Calculated properties

monoclinic ordered CaAl1.5Ga2.5 (Pm, #6) | PET-OMAD-S (machine-learned potential) | E − E(C222 ordering) 27.45 meV per atom
Mg2CdHg2Te5 (C2221) | CAM-B3LYP (remark: doubtful: it includes the strain energy of another functional's geometry) | E − E(C222 ordering) -0.175 meV per atom